Simulation summary

reaction C6H6* → CHCHCHCHCHCH* on Mo(110); optB88-vdW//rev-vdW-DF2 (remark: the same calculation in rev-vdW-DF2 missed its lab check); E_a from the adsorbed reactant 1.07 eV; TS energy vs. gas-phase reactant -1.26 eV
CH3Cl* dissociation to CH3* + Cl* at the (0001) surface of ruthenium; RPBE//rev-vdW-DF2; E_a from the adsorbed reactant 0.92 eV; TS energy vs. gas-phase reactant 0.93 eV